Calculated properties

With PET-OMat-S (machine-learned potential), we obtain for V_Si (q = 0) (site 6 of 8) in monoclinic Ir3Ni4PtSi8 (Pm, monoclinic) (32-atom host supercell, chemical potentials taken from the elemental phases) an E_form of 1.96 eV.
Calculations on V_Ru (q = 0) (next to 4 Al, 3 Ta and 1 Ti) in trigonal Al3Ru6TaTi2 (P-3m1, trigonal) (calculated in a cell of 36 atoms) with DFT (r2SCAN) yield a DOS within ~0.4 eV of EF of 0.605 states/eV per atom.
With r2SCAN+D3(BJ)-ATM, we obtain for the (10-10) surface of hexagonal triberyllium dinitride (Be3N2) (P63/mmc, hexagonal) (4.9 Å thick layer) an ionization energy of 5.20 eV.
With DFT-LDA, we obtain for monoclinic Cu2LaS2Te2Y (Pc, monoclinic) (remark: doubtful: it includes the strain energy of another functional's geometry) a formation energy from the elements of -1.30 eV per atom.
Calculations on the (10-10) surface of Mn (P63/mmc) (8.5 Å film) with DFT (PBEsol) (remark: doubtful) yield a net spin moment of 0.09 μ_B/atom.
With SevenNet-0 (machine-learned potential), we obtain for Ru substituting for Sn in rock-salt SnSe (Fm-3m) (1 in 16) a substitution energy E_sub of 1.18 eV.
Calculations on the trigonal BaBi2O6 (10-11) surface (P-31m, trigonal) (3.7 Å thick layer) with DFT (r2SCAN) yield a surface energy σ of 0.72 J m⁻².
With DFT (r2SCAN), we obtain for the tetragonal ordered In0.8Al0.2P0.2As0.8 (100) surface (I-4m2, tetragonal) (6.3 Å thick layer) an ionization energy of 5.22 eV.
With BLYP, we obtain for the (100) surface of Sc2In2GaN5 (C2/m) (9.2 Å film) a calculated VBM–CBM gap of 0.00 eV.
Calculations on the rhombohedral Mg4Pt3 (0001) surface (R-3m, rhombohedral) (14.1 Å thick layer) with hybrid DFT (HSE06) yield a work function φ of 3.31 eV.
With DFT (r2SCAN), we obtain for hexagonal CuGeSr (P-6m2, hexagonal) a unit-cell edge length a of 4.159 Å and a lattice parameter c of 4.668 Å.
Calculations on monoclinic CdCl2FK (P21/m, monoclinic) with hybrid DFT (HSE06) yield a calculated VBM–CBM gap of 5.34 eV.